bare W(110), surface W atom (bonded to 10 W, and to C of the adsorbate; level with the adsorbate-free surface's top heavy atom) beside reacted COS (split into CO (on W) and S (on W)), coverage 0.88 per nm² by RPBE ΔSCF on r2SCAN+rVV10 geometries (remark: its lab check passed, but had no case like this; other products may be lower) → W 4f7/2 core-level binding energy (CLBE, Fermi-level reference, aligned to one measured peak) 31.20 eV, EB(W 4f7/2) − EB(substrate W 4f7/2) -0.19 eV